At the GGA-PBEsol level, orthorhombic SrPbLa₄O₈ (Amm2) shows an electron band mass of 1.21 m₀. According to PET-OMat-S (machine-learned potential), Ni$_2$GeSi (P2$_1$) has a formation energy from the elements of -0.26 eV per atom. According to AM05, a (110)-oriented CuSn$_4$ surface (Ccce) (5.7 Å thick film) has a computed bandgap of 0.00 eV. According to GGA-PBE, a Zr-for-Hf substitution (next to 6 N) in Hf$_2$Ti$_3$CN$_4$ (R3m) (Zr doping level: 16.7%) has an a-axis lattice constant of 3.117 Å, a length of lattice vector c of 37.95 Å, a doped-site bond distance d$_{avg}$, averaged over the 6 nearest neighbours of 2.262 Å and a relative change in volume per atom of 0.247 %. According to GGA-PBEsol, a neutral Zr vacancy in ZrCuSi2 (P4/nmm) (32-atom cell) has an average DOS within approximately ±0.4 eV of the Fermi level of 0.390 states/eV per atom. At the PBE+D3(BJ) level, a (11$\bar{2}$0)-oriented 2H-GaP surface (9.6 Å thick film) shows a conduction band minimum below the vacuum level of 3.87 eV. Experiment gives GaP (F-43m) an electron affinity of 4 eV (300 K). At the LDA level, neutral Li in an interstitial position in CuAlTe$_2$ (R3m) (simulation box of 28 atoms) shows an average DOS within approximately ±0.4 eV of the Fermi level of 0.155 states/eV per atom. According to GGA-PBE, HgZnSe2 (R3m) has a formation energy from the elements of -0.45 eV per atom. At the HSE06@PBE level, a two-dimensional crystal of GeBrI (P3m1) (2 monolayers) (remark: doubtful) shows a valence band maximum below the vacuum level of 6.05 eV. According to HSE06, neutral interstitial O in TiVO$_4$ (Cmmm) (simulation box of 24 atoms) has a net spin magnetisation per cell of 2 μB and a largest single-site spin moment (m$_{max}$) of 0.735 μB. At the AM05 level, a neutral Te-on-Sb antisite defect (site 2 of 2) in hexagonal GeSb$_4$Te$_7$ (P$\bar{3}$m1) (relative to the pure elements, supercell of 36 atoms) (remark: doubtful: it includes the strain energy of another functional's geometry) shows an E$_{form}$ of 1.01 eV. At the GGA-PBE level, a (100)-oriented TiTaO$_4$ surface (I$\bar{4}$m2) (3.9 Å thick film) shows an average DOS within approximately ±0.2 eV of the Fermi level of 0.470 states/eV per atom, a spin polarization near the Fermi level of 51.75 % and a largest single-site spin moment (m$_{max}$) of 0.296 μB. At the MACE-MPA-0 (machine-learned potential) level, Si$_8$Ge$_3$C$_3$Sn$_2$ (P3m1) (remark: doubtful: it relaxed to a cell whose proportions differ from the given one's by over 8%) shows an average volume per atom of 18.2 Å³/atom. At the GGA-PBEsol level, In$_5$P$_3$As$_2$ (I$\bar{4}$m2) shows a formation energy from the elements of -0.19 eV per atom. According to MACE-MPA-0+D3(BJ) (machine-learned potential), a sheet of CdI2-type MgI2 (P-3m1) (2 layers) has a cleaving energy of 0.22 J m⁻². At the LDA level, a Sb-for-Ge substitution in a sheet of GeTiO$_3$ (Sb doping level: 16.7%) (remark: doubtful) shows a valence band maximum below the vacuum level of 3.77 eV.